r2SCAN gives interstitial N next to the H interstitial in w-aluminium nitride (charge state 0) a Bader charge of N (one atom 2.5 Å from the defect's centre) of -2.37 e, a Bader charge of N (mean over 2 atoms 2.6 Å from the defect's centre) of -2.38 e, a Bader charge of Al (one atom 2.6 Å from the defect's centre) of 2.40 e, a Bader charge of Al (one atom 2.8 Å from the defect's centre) of 2.40 e, a Bader charge of Al (one atom 3.0 Å from the defect's centre) of 2.40 e and a Bader charge of Al (one atom 3.1 Å from the defect's centre) of 2.40 e.
PBEsol predicts that the Σ29 (730)[001] symmetric tilt grain boundary in bcc Ta (remark: the same calculation in r2SCAN missed its lab check) has a grain boundary energy of 1.648 J/m².
HSE06+D3(BJ) gives interstitial hydrogen near the interface between amorphous HfO2 and monolayer WS2 (0.4 Å into the monolayer WS2 from interface 2, bonded to 1 O at charge +1, bonded to 1 Hf at charge -1, Fermi level at the VBM of monolayer WS2, against H2 molecules) (remark: one site in one model; not checked against measurements) a formation energy (charge +1) of -2.42 eV, a formation energy (charge 0) of 1.85 eV and a formation energy (charge -1) of 2.77 eV.
rev-vdW-DF2 gives Mo((CH3)3CN)(NH3)* → Mo(NH3)* + (CH3)3CN* on the Mo/N-terminated β-Mo2N(001) surface (remark: this method missed its lab check; the program warned about an electronic state; the barrier may be too low, as DFT didn't follow the whole path) an activation barrier from the adsorbed reactant of 0.96 eV.
r2SCAN gives a Zn atom (bonded to 4 O at 1.87 to 2.01 Å) in amorphous InGaZnO4 (cooled at 270 K/ps) (defect-free, quenched sample 3) (remark: such values missed their lab check; a learned potential made the glass) a quadrupole coupling C_Q of ⁶⁷Zn of -21.8 MHz and a field-gradient asymmetry η of 0.78.
r2SCAN predicts that a Zn atom (bonded to 4 O; 2.30 Å from the defect) at interstitial H (charge -1; as a hydroxyl; nearest metals Zn at 2.3 Å, Zn at 2.3 Å, Ga at 2.5 Å, Ga at 2.8 Å and In at 3.0 Å) in a-InGaZnO (In:Ga:Zn = 1:1:2) (remark: such values missed their lab check; a learned potential made the glass; metals trap two of the electrons, and in HSE06 such forms are almost never as stable as charge +1) has a quadrupole coupling C_Q of ⁶⁷Zn of 18.1 MHz and a field-gradient asymmetry η of 0.43.
r2SCAN predicts that the N interstitial in ScSi (scandium monosilicide) (Cmcm) has a relaxation volume (192-site supercell) of 4.0 Å³, a distance from the defect atom to the nearest Si atom of 1.95 Å and a Bader charge of the N defect atom of -1.90 e.
CCSD(T)//PBE0-D3(BJ) gives the gas-phase reaction SiH2(NEt2)2 + H2O → SiH2(NEt2)(OH) + HNEt2 (remark: not checked against measurements; the barrier from the reactants' complex may be much higher) an activation enthalpy at 298 K (one step, from separated reactants) of 63.6 kJ/mol.
r2SCAN gives Bi on Hf's site in monoclinic HfO2 (P21/c) (in its lowest form at each charge) (remark: not checked against measurements) a relaxation volume (charge +1, Fermi level at the valence band top) of 2.9 Å³, a relaxation volume (charge +1, Fermi level at the conduction band bottom) of 3.7 Å³, a slope of the formation energy with tensile biaxial strain in the (001) plane (charge +1, Fermi level at the valence band top) of -28 meV/% and a slope of the formation energy with tensile strain under uniaxial stress along [100] (charge +1, Fermi level at the valence band top) of 22 meV/%.
optB88-vdW//r2SCAN+rVV10 predicts that the reaction N-H* + Ru(EtCp)2 → N-Ru(EtCp)* + EtCpH (Ru(EtCp)2 = bis(ethylcyclopentadienyl)ruthenium) on amorphous Si3N4 with 4.3 NH2 and 4.3 NH per nm² (1.16 nm² cell) (remark: not checked against measurements; its edge-sharing tetrahedra may be unusually reactive; one patch of a glass that a learned potential made; the slab has a lower form) has a reaction energy (from the separated reactants to the adsorbed products) of 0.74 eV, a reaction energy (from the separated reactants to the separated products) of 1.47 eV and a desorption energy of the gaseous product of 0.74 eV.
RPBE//rev-vdW-DF2 predicts that bond scission in CH2NC* to give CH2* and CN* on the N-terminated ε-TaN(10-11) slab has an activation barrier from the adsorbed reactant of 1.01 eV.
rev-vdW-DF2 gives atomic N adsorbed on Ru(0001) precovered with 1.9 (EtCp) per nm² (1.59 nm² cell) a net Bader charge on the adsorbate of -0.90 e, a work function change on adsorption of 0.07 eV and a highest harmonic wavenumber of the adsorbate of 539 cm-1.
transition-state theory on optB88-vdW//r2SCAN+rVV10 predicts that MoCl5 adsorbed on a full inhibitor layer of (dimethylamino)trimethylsilane (bound by SiMe3(NMe2) + H* → SiC3H9* + C2H7N; 3.4 per nm²), less one molecule per cell, on amorphous TiO2 with 4.1 OH per nm² (1.46 nm² cell, gas at 10 Pa) (remark: not checked against measurements; one patch of a glass that a learned potential made; with estimated vibrations) has a log10 of the equilibrium fractional coverage by the intact molecule, ignoring reactions (400 °C) of -7.4.
r2SCAN+rVV10//rev-vdW-DF2 gives the reaction MoO2Br2(g) + 3/2 N2H4(g) → Mo(s) + 3/2 N2(g) + 2 HBr(g) + 2 H2O(g) (remark: this method missed its lab check, putting depositions too far uphill) an electronic reaction energy of 0.37 eV, a reaction free energy with each gas at 1 bar (200 °C) of -1.94 eV, a reaction free energy with each gas at 1 bar (300 °C) of -2.35 eV and a reaction free energy with each gas at 1 bar (400 °C) of -2.75 eV.
HSE06 predicts that Cr on the Si site in alpha-quartz silicon(IV) oxide (charge -1, spin 3/2, about C2 symmetry, nucleus: O with 2 Si at 1.60 to 1.63 Å, 3.62 Å from the atom with the most spin, mean of 2 alike) has an isotropic ¹⁷O hyperfine coupling a of -0.72 MHz, an axial ¹⁷O hyperfine coupling b (A∥ = a + 2b) of -0.24 MHz, a quadrupole coupling eQVzz/h of ¹⁷O of -5.59 MHz, a field-gradient asymmetry η of 0.12, a net spin on the atom (in its Voronoi cell) of 0.001 electrons and a net p spin on the atom (in its PAW sphere) of 0.001 electrons.
r2SCAN+rVV10 gives perovskite SrTiO3 with 1 Ga for Ti and 1 Nb for Ti in 4 formula units (lowest arrangement found, stress-free, space group P4, pseudocubic axes a ≤ b ≤ c) (remark: this method missed its lab check; functionals disagree on whether it's polar; the cell is polar, so this may be a frozen ferroelectric's response; omits the quantum motion that keeps real SrTiO3 non-polar) a soft-mode frequency along a of 65 cm-1, a soft-mode frequency along b of 65 cm-1, a soft-mode frequency along c of 101 cm-1, a soft-mode share of the ionic permittivity along a of 0.12, a soft-mode share of the ionic permittivity along b of 0.12 and a soft-mode share of the ionic permittivity along c of 0.82.
PBEsol with a finer k-mesh on r2SCAN+rVV10 geometries gives a shorted FeCAP made of (111)-oriented Pca21 Hf0.5Zr0.5O2 and Ru(0001) electrodes (hcp ruthenium strained onto a cation-ordered film of 6 cation planes, sharp-interface monodomain model, P relative to the cubic CaF₂-type structure, 1/4 oxygen atom inserted per terminal cation at the upper interface, polarized from bottom to top) (remark: the same calculation in HSE06 missed its lab check) an electron barrier (interface that the polarization points away from) of 1.57 eV, an electron barrier (interface that the polarization points toward) of 1.71 eV, a hole barrier (interface that the polarization points away from) of 2.46 eV and a hole barrier (interface that the polarization points toward) of 2.32 eV.
scalar-relativistic ωB97M-V predicts that an isolated neutral F–Hf atom pair (ΔE = E_pair − ΣE_atom, lowest electronic state identified) (remark: not checked against measurements) has an interaction energy (0.5 Å apart) of 940.7 eV, an interaction energy (0.6 Å apart) of 511.2 eV and an interaction energy (0.7 Å apart) of 283.5 eV.
r2SCAN+rVV10 on rescaled rev-vdW-DF2 geometries gives one Br-for-Al substitution 4.0 Å deep in Al3Ti(110) with Al termination (remark: the same calculation in rev-vdW-DF2 missed its lab check on pure metals) a substitution energy (Br taken from gaseous HBr minus ½ H2, Al returned to solid Al) of 2.02 eV.
scalar-relativistic r2SCAN gives an isolated neutral P–Pb atom pair (μ < 0 if Pb is δ−, lowest-energy electronic solution found) a dipole moment (0.7 Å apart) of -1.06 D, a dipole moment (0.8 Å apart) of 1.31 D, a dipole moment (0.9 Å apart) of 1.46 D, a dipole moment (1 Å apart) of 1.14 D, a dipole moment (1.1 Å apart) of 0.85 D and a dipole moment (1.2 Å apart) of 0.66 D.
r2SCAN gives a substitutional Ga dopant next to a substitutional C dopant in diamond cubic elemental silicon (Fd-3m) (charge -1, C3v symmetry, local vibrational mode: the highest of 2, 2-fold degenerate) a share of the mode's kinetic energy (on the defect's C) of 0.81, a share of the mode's kinetic energy (on a Si 1.97 Å from the defect's C, the highest in share of 3 such) of 0.06, a share of the mode's kinetic energy (on a Si 1.97 Å from the defect's C, the 2nd highest in share of 3 such) of 0.06 and a share of the mode's kinetic energy (on a Si 1.97 Å from the defect's C, the 3rd highest in share of 3 such) of 0.06.
PBE0-D3(BJ) on r2SCAN+rVV10 geometries gives one H2 molecule in amorphous Al2O3 (at one cell's bottleneck, in a ring of 5 Al and 5 O atoms, centred 1.77 Å from the nearest atom of the undisturbed glass, closest contact H to O 1.76 Å) (remark: not checked against measurements; a learned potential made the glass) a barrier to permeation (highest point of the easiest path through the glass, relative to the free gas) of 1.35 eV and a barrier to diffusion (highest point of the easiest path through the glass, relative to the lowest site) of 1.46 eV.
rev-vdW-DF2//PBE0-D3(BJ) predicts that the gas-phase reaction Al(dmap)Cl2 → Al(CH3)Cl2 + CH3N(CH3)CH2CHO (dmap: 1-dimethylamino-2-propoxide) (remark: not checked against measurements) has a reaction enthalpy at 298 K of 278.4 kJ/mol.
harmonic transition-state theory on r2SCAN+rVV10//rev-vdW-DF2 predicts that the dissociation of adsorbed CH3CCHCCH2 into adsorbed CH3CCHCCH and H on the Co/Si-terminated CoSi(100) surface (remark: the same calculation in rev-vdW-DF2 missed its lab check on barriers; the slab's lower magnetic state isn't used) has a log10 of the forward rate constant in s⁻¹ (200 °C) of 10.7, a log10 of the forward rate constant in s⁻¹ (300 °C) of 11.1, a log10 of the forward rate constant in s⁻¹ (400 °C) of 11.4 and a log10 of the backward rate constant in s⁻¹ (300 °C, per site at unit coverages) of 9.6.
r2SCAN+rVV10 predicts that a tetragonal PbTiO3(001) thin film (space group P4mm) with platinum (001) top and bottom electrodes shorted together (21 cation planes thick, ending in PbO, fcc Pt strained to fit the film, abrupt single-domain model, planes counted from the interface that the polarization points away from) (remark: not checked against measurements) has an out-of-plane polar cation-anion offset in cation plane 13 of 0.45 Å, an out-of-plane polar cation-anion offset in cation plane 14 of 0.33 Å, an out-of-plane polar cation-anion offset in cation plane 15 of 0.45 Å, an out-of-plane polar cation-anion offset in cation plane 16 of 0.33 Å, an out-of-plane polar cation-anion offset in cation plane 17 of 0.45 Å and an out-of-plane polar cation-anion offset in cation plane 18 of 0.33 Å.
r2SCAN-D4//ωB97X-D3(BJ) predicts that the abstraction reaction Ga(CH3)3 + OH → Ga(CH2)(CH3)2 + H2O in the gas phase (remark: the same calculation in ωB97M-V missed its lab check on activation energies) has an activation enthalpy at 298 K (from separated reactants, doublet path) of -80.0 kJ/mol.
ωB97X-D3(BJ) predicts that gaseous Sn(hmds)⁺ (singlet, cation of: (bis(trimethylsilyl)amido)tin) has a zero-point energy of 6.247 eV.
rev-vdW-DF2 predicts that Al(N(CH3)2)(acac) adsorbed on Al/Sc-terminated Al3Sc(111) (acac: acetylacetonate) has a Al-N bond length within the adsorbate of 1.88 Å and a C-N bond length within the adsorbate of 1.48 Å.
PBE0-D3(BJ)//ωB97X-D3(BJ) predicts that gaseous CoOI2 (name: diiodooxocobalt) (remark: not checked against measurements; the double hybrid and the other functionals disagree; a ground state's spin is unsure; an electronic state is unsure) has a vertical ionization energy of 9.02 eV.
RPBE on r2SCAN geometries predicts that Mn on the Al site in RuAl (ruthenium monoaluminide) (Pm-3m) (remark: not checked against measurements) has a solution energy (against bulk Mn and bulk Al) of 0.90 eV.
HSE06 on r2SCAN geometries gives an O atom (bonded to 4 Zn; 3.25 Å from the defect) at an O vacancy holding two H (charge +2; as one H on metal and a hydroxyl; the missing O was bonded to 3 In; nearest metals In at 2.1 Å, In at 2.2 Å, In at 2.9 Å, Zn at 3.5 Å and In at 3.6 Å) in amorphous In-Zn-O with In:Zn = 1:5 (remark: such values missed their lab check; a learned potential made the glass) a quadrupole coupling C_Q of ¹⁷O of -2.03 MHz.
r2SCAN+rVV10 predicts that the etch step *CuBr + *Br → CuBr2(g) (the Cu is an adatom, and takes Br from the terrace) on Cu(111) with 1.1×10¹⁴ Br/cm² on its terrace (A = 0.88 nm² per surface cell) (remark: not checked against measurements; the open-shell product is less sure) has a reaction energy (to the separated products) of 3.47 eV and a desorption energy of the gaseous product of 3.51 eV.